With ωB97M-V/SMD//B3LYP-D4, we obtain for the aqueous cleavage of the Si-H bond of Si(OSiH3)(SiH3)(OH)-H (a cluster model of silicon with oxygen) by HF2⁻ (3 further explicit waters, etchant at 1 mol/L, associative path) (remark: this method missed its lab check; the change with temperature is unreliable) a Gibbs energy of activation at 80 °C taken as the largest increase from the reactants or any preceding minimum of 53.4 kJ/mol and a log10 k (Eyring, per bond, k in s⁻¹, 80 °C, 1 M etchant) of 5.0.
Calculations on acid hydrolysis of the Si–O bond in the SiO2 cluster model Si(OSiH3)F2-OSiH3 by aqueous H3O⁺ (3 further explicit waters, etchant at 1 mol/L, associative path) with ωB97M-V/SMD//B3LYP-D4 (remark: this method missed its lab check; the change with temperature is unreliable; probably too high, as the hydronium must stay beside the bond) yield a Gibbs energy of activation at 80 °C taken as the largest increase from the reactants or any preceding minimum of 91.6 kJ/mol, a log10 k (Eyring, per bond, k in s⁻¹, 80 °C, 1 M etchant) of -0.7, a Gibbs energy of activation at 160 °C taken as the largest increase from the reactants or any preceding minimum of 109.3 kJ/mol and a log10 k (Eyring, per bond, k in s⁻¹, 160 °C, 1 M etchant) of -0.2.
Calculations on the aqueous oxidation of the Si-H bond of SiH-H on an edge of a ten-atom cage cut from silicon and capped with H, as on a (100) face (a cluster model of silicon) by HO2⁻ (3 further explicit waters, etchant at 1 mol/L, multistep oxidation) with ωB97M-V/SMD//B3LYP-D4 (remark: this method missed its lab check; the change with temperature is unreliable; probably too high, as this functional overestimates saddles with a long O-O bond) yield a Gibbs energy of activation at 80 °C taken as the largest increase from the reactants or any preceding minimum of 86.9 kJ/mol and a log10 k (Eyring, per bond, k in s⁻¹, 80 °C, 1 M etchant) of 0.0.
With ωB97M-V/SMD//B3LYP-D4, we obtain for H2PO4⁻ attack on a Si(OSiH3)2(OH)-OSiH3 cluster representing SiO2 with Si–O bond rupture in aqueous medium (3 further explicit waters, etchant at 1 mol/L, associative path) (remark: this method missed its lab check; the change with temperature is unreliable) a Gibbs energy of activation at 80 °C taken as the largest increase from the reactants or any preceding minimum of 70.5 kJ/mol, a log10 k (Eyring, per bond, k in s⁻¹, 80 °C, 1 M etchant) of 2.4, a Gibbs energy of activation at 160 °C taken as the largest increase from the reactants or any preceding minimum of 88.4 kJ/mol and a log10 k (Eyring, per bond, k in s⁻¹, 160 °C, 1 M etchant) of 2.3.